Simulation summary

formula; symmetry; system; theory; result
Hf2Sn; I4/mmm; (001) surface, 4.8 Å film; vdW-DF-C09; WF 3.07 eV
Fe2Rh3Cu; P-3m1; (10-10) surface, 3.6 Å film; HSE06; "density of states within about 0.2 eV of the Fermi energy 0.427 states/eV per atom; electron spin polarization in an energy window around E_F -49.95 %; largest atomic spin magnetic moment 3.680 Bohr magnetons"